rev-vdW-DF2//r²SCAN+rVV10 run on methylated amorphous SiO2 with 2.8 × 10¹⁴ Si-CH3/cm² and 1.4 × 10¹⁴ OH/cm² (SiOCH model), reaction O-H* + Ru(PhEt)(Et-chd) → O-Ru(PhEt)(Et-chd·H)* (Ru(PhEt)(Et-chd) = (1-ethyl-1,4-cyclohexadiene)(ethylbenzene)ruthenium) at a full inhibitor layer of (dimethylamino)trimethylsilane (bound by SiMe3(NMe2) + H* → SiC3H9* + C2H7N; 0.7 per nm²), supercell area of 1.45 nm² (remark: not checked against measurements; a spectator ligand has slipped on or left its metal; crowded by its periodic images; one patch of a glass that a learned potential made; the slab may have a lower form) finished: ETS − EIS, with the adsorbed state as initial state (IS) = 2.19 eV
HSE06-D3(BJ)//r²SCAN+rVV10 run on H-covered Si(110), reaction GeH2(g) + H* → GeH3* (insertion in a surface bond) at a surface Si atom, surface supercell of 1.25 nm² (remark: not checked against measurements) finished: surface reaction barrier from the adsorbed reactant, E_act = 0.21 eV, transition-state energy relative to the separated reactants = -0.75 eV, Ea,rev = 1.49 eV